Formula	Space group	System	Theory	Remark	Result
ordered Mg₀.₅Zn₀.₅F₂	P-42₁m	-	SevenNet-l3i5 (machine-learned potential)	without LO-TO splitting	highest phonon wavenumber at q = 0 (without LO–TO splitting) 489 cm⁻¹
TaSiC₂(11-20) slab	P6₃mc	4.8 Å film	DFT-PBEsol	-	average DOS within approximately ±0.2 eV of the Fermi level 0.305 states/eV per atom